Calculated properties

An Al interstitial (Al$_\text{i}$) in indium nitride (InN) was studied in DD-RSH-CAM, where its shortest Al–N separation, defect charge +3 equals 1.86 Å.

Si-site Al (Al$_\text{Si}$) in β-Si$_3$N$_4$ [P6$_3$/m, No. 176] was studied in DFT-r2SCAN, where its shortest Al–N separation, defect charge 0 equals 1.82 Å and its Al off-site displacement, q = 0 equals 0.06 Å.

An Al interstitial (Al$_\text{i}$) in B1 N1 [F$\bar{4}$3m, No. 216] was studied in DFT-r2SCAN (remark: the guest may have taken a host atom's site), where its shortest Al–N separation, defect charge +3 equals 1.73 Å, its shortest Al–N separation, defect charge +1 equals 1.73 Å, its shortest Al–N separation, defect charge 0 equals 1.75 Å and its shortest Al–N separation, defect charge -1 equals 1.77 Å.

An Al interstitial (Al$_\text{i}$) in tantalum nitride (Ta$_3$N$_5$) [Cmcm, No. 63] was studied in DFT-r2SCAN, where its shortest Al–N separation, defect charge +3 equals 2.02 Å.

Within DFT-HSE06, Si-site Al (Al$_\text{Si}$) in C1 N4 Si2 [Aea2, No. 41] is found to have a shortest Al–N separation, defect charge +1 of 1.80 Å, an Al off-site displacement, q = +1 of 0.05 Å, a shortest Al–N separation, defect charge 0 of 1.80 Å, an Al off-site displacement, q = 0 of 0.03 Å, a shortest Al–N separation, defect charge -1 of 1.80 Å and an Al off-site displacement, q = -1 of 0.07 Å.